DFT results

Task: estimate the r²SCAN result for Sr2AuO3 in Immm.
Answer: formation energy -2.1 eV per atom

Task: estimate the r²SCAN result for Ti3GeO in Cmcm (spin-orbit: if heavy).
Answer: resistivity at 300 K of a square wire 8 nm wide in r2SCAN, with any correction for spin-orbit coupling 53.3 μΩ cm

Q: What does r²SCAN give for GaAlF6 in R32?
A: The bulk modulus is 46 GPa.

Q: What does HSE06 give for LuV(BO3)2 in R-3 (temperature: 300) (remark: without scattering by spins)?
A: The lattice thermal conductivity in its best direction at 300 K by the Boltzmann equation in HSE06 is 11.19 W/(m K), the mean lattice thermal conductivity with one isotope of each element at 300 K by the Boltzmann equation in HSE06 is 10.76 W/(m K), the lattice thermal conductivity along a at 300 K by the Boltzmann equation in HSE06 is 11.19 W/(m K), the lattice thermal conductivity along b at 300 K by the Boltzmann equation in HSE06 is 11.19 W/(m K) and the lattice thermal conductivity along c at 300 K by the Boltzmann equation in HSE06 is 9.53 W/(m K).

Task: estimate the phonons at Γ and the response to a field (r²SCAN) result for ZnSiSb2 in I-42d (temperature: 300, bands: hse06, carriers: electrons, doping: 19).
Answer: static permittivity, as AMSET was given it 15.2 and polar phonon's effective energy 26 meV

Q: What does r²SCAN give for AgHg2PO4 (2 1 0) in Pbam?
A: The surface energy is 0.6 J/m².

Q: What does r²SCAN+rVV10 give for the (150) surface of YSc4O in Cmcm?
A: The surface energy is 1.4 J/m².

Q: What does r²SCAN give for Be5Al6O14 in P21?
A: The calculated least direct gap is 5.75 eV.

Q: What does r²SCAN+rVV10 give for the (10-10) surface of LiGaGe2Si5As2 in P31m?
A: The surface energy is 1.4 J/m².

Q: What does r²SCAN give for Fe5IrB2 in Amm2?
A: The calculated band gap is 0.0 eV.

Task: estimate the HSE06 result for Sr2CaHf2Ta2O12 in P1 (temperature: 300).
Answer: lattice thermal conductivity along c at 300 K by the Boltzmann equation in HSE06 2.66 W/(m K)

Q: What does r²SCAN+rVV10 give for Cs3InAs2 in P21/c (temperature: 300)?
A: The lattice thermal conductivity in its best direction at 300 K by the Boltzmann equation in r2SCAN is 0.26 W/(m K), the mean lattice thermal conductivity with one isotope of each element at 300 K by the Boltzmann equation in r2SCAN is 0.24 W/(m K), the share of the heat-carrying phonons' scattering that is by four-phonon collisions at 300 K by the Boltzmann equation in r2SCAN is 18.0 %, the free path beyond which half of the heat is carried at 300 K by the Boltzmann equation in r2SCAN is 3.7 nm, the lattice thermal conductivity along a at 300 K by the Boltzmann equation in r2SCAN is 0.26 W/(m K) and the lattice thermal conductivity along b at 300 K by the Boltzmann equation in r2SCAN is 0.24 W/(m K).